DFT results

When the reaction Pd* + Cl* + HI(g) → PdI* + HCl(g) at a top Pd atom (originally bonded to 4 Cl) on α-phase PdCl₂(110) (lateral cell area of 1.55 nm²) is calculated with HSE06-D3(BJ)//r2SCAN+rVV10 (remark: not checked against measurements), the reaction energy ΔE for taking up the ligand is -0.74 eV.

When the reaction Sn* + DME(g) → Sn(DME)* (DME = 1,2-dimethoxyethane) at a top Sn atom (originally bonded to 6 F) on SnF₄(001) surface (lateral cell area of 1.65 nm²) is calculated with HSE06-D3(BJ)//r2SCAN+rVV10 (remark: not checked against measurements), the reaction energy ΔE for taking up the ligand is -0.97 eV.

We ran RPBE//r2SCAN+rVV10 on the reaction Mn(HCOO)* + Cl* + HCOOH(g) → Mn(HCOO)2* + HCl(g) at a top Mn atom (originally bonded to 5 Cl) on MnCl₂(101̄4) surface (lateral cell area of 1.58 nm²) (remark: not checked against measurements) and found that its reaction energy ΔE for taking up the ligand is 0.46 eV.

We ran HSE06-D3(BJ)//r2SCAN+rVV10 on the reaction Al* + F* + Sn(acac)2(g) → Al(acac)* + SnF(acac)(g) at a top Al atom (originally bonded to 6 F) on α-AlF₃(011̄2) at its sixfold-coordinated site (lateral cell area of 1.92 nm²) (remark: not checked against measurements) and found that its reaction energy ΔE for taking up the ligand is -1.45 eV.